Simulation summary

Crystal	Space group	System	Method	Remark	Result
K3NaW2O8	C2/c	-	r2SCAN	-	single-axis rms displacement u_rms (K, 0 K) 0.066 angstrom; single-axis rms displacement u_rms (Na, 0 K) 0.066 angstrom; single-axis rms displacement u_rms (W, 0 K) 0.036 angstrom; single-axis rms displacement u_rms (O, 0 K) 0.075 angstrom
CoGaAlO4	P4122	-	r²SCAN+U	-	vibrational free energy at 50 K 76 meV/atom; vibrational free energy at 100 K 76 meV/atom; vibrational free energy at 200 K 70 meV/atom; vibrational free energy at 298 K 58 meV/atom; vibrational free energy at 600 K -14 meV/atom; vibrational free energy at 1000 K -162 meV/atom
AgCrZrS4	P2/m	-	r2SCAN	-	r.m.s. amplitude of vibration of silver parallel to the a axis at 298 K 0.169 angstrom; rms displacement u_rms of Ag along [010] at T = 298 K 0.219 angstrom; rms vibrational amplitude of silver in the c direction at 298 K 0.108 angstrom; r.m.s. amplitude of vibration of chromium parallel to the a axis at 298 K 0.085 angstrom; rms displacement u_rms of Cr along [010] at T = 298 K 0.081 angstrom; rms vibrational amplitude of chromium in the c direction at 298 K 0.090 angstrom
SrZrWO6	P-31c	holes	r²SCAN + spin-orbit coupling	-	peak τ-scaled power factor σS²/τ at 300 K 14 ×10¹⁰ W/(m K² s); peak τ-scaled power factor σS²/τ at 600 K 17 ×10¹⁰ W/(m K² s); peak τ-scaled power factor σS²/τ at 900 K 17 ×10¹⁰ W/(m K² s)
CaLa2SnO6	R-3	-	r2SCAN	-	vibrational free energy at 50 K 55 meV/atom; vibrational free energy at 100 K 52 meV/atom; vibrational free energy at 200 K 40 meV/atom; vibrational free energy at 298 K 19 meV/atom; vibrational free energy at 600 K -82 meV/atom; vibrational free energy at 1000 K -274 meV/atom
zinc tantalate	P321	-	r2SCAN	-	average second-order on-site IFC of Zn atoms 142 N/m; average second-order on-site IFC of Ta atoms 490 N/m; average second-order on-site IFC of O atoms 229 N/m
Ba3Zn6Si4TeO20	C2/m	-	r2SCAN	without LO-TO splitting	highest phonon wavenumber at q = 0 (without LO–TO splitting) 1010 cm⁻¹
CsYbBr3	Pm-3m	n-type carriers	r²SCAN + spin-orbit coupling	The undoped crystal's own electrons and holes change the coefficient by 10 μV/K or more up to 10¹⁹ per cm³ at 600 K and up to 10¹⁹ at 900 K, and the second set's often at heavier doping and lower temperature too. Those values hang on the gap, and on giving electrons and holes the same relaxation time. r2SCAN usually makes a gap too narrow. HSE06 gives these bands a gap of 2.36 eV	Seebeck coefficient S at T = 900 K and doping concentration 1e+18 cm⁻³ -253 μV/K; Seebeck coefficient S at T = 900 K and doping concentration 1e+19 cm⁻³ -247 μV/K; Seebeck coefficient S at T = 900 K and doping concentration 1e+20 cm⁻³ -198 μV/K; Seebeck coefficient S at T = 900 K and doping concentration 1e+21 cm⁻³ -118 μV/K
K2PtF6	P-3m1	-	r2SCAN	-	single-axis rms displacement u_rms (K, 0 K) 0.063 angstrom; single-axis rms displacement u_rms (Pt, 0 K) 0.034 angstrom; single-axis rms displacement u_rms (F, 0 K) 0.069 angstrom
AgMnCr4S8	F-43m	300 K	r2SCAN	-	50% thermal conductivity accumulation frequency 40 cm⁻¹; 90% thermal conductivity accumulation frequency 144 cm⁻¹
SrCa(CO3)2	Pmc21	-	r2SCAN	-	E_f -2.45 eV/atom
Ti6C3N2	C2/m	-	r2SCAN	-	single-axis rms displacement u_rms (Ti, 298 K) 0.051 angstrom; single-axis rms displacement u_rms (C, 298 K) 0.057 angstrom; single-axis rms displacement u_rms (N, 298 K) 0.058 angstrom